Calculations on hexagonal SrNiO3 (under an applied pressure of 3 GPa) with GGA-PBEsol yield a strong optical absorption onset E_onset at 10 μm⁻¹ of 1.715 eV, a reflectivity at 589 nm of 40.58 %, a real refractive index (589 nm) of 3.831, an optical extinction coefficient at a wavelength of 589 nm of 1.565, a real refractive index (193 nm) of 1.266 and an optical extinction coefficient at a wavelength of 193 nm of 1.219.

With GW (G0W0@HSE06), we obtain for K3Ag3SbAs (R3m) (under an applied pressure of 6 GPa) a strong optical absorption onset E_onset at 10 μm⁻¹ of 2.153 eV, a reflectivity at 589 nm of 34.55 %, a real refractive index (589 nm) of 3.806, an optical extinction coefficient at a wavelength of 589 nm of 0.405, a real refractive index (193 nm) of 1.349 and an optical extinction coefficient at a wavelength of 193 nm of 1.523.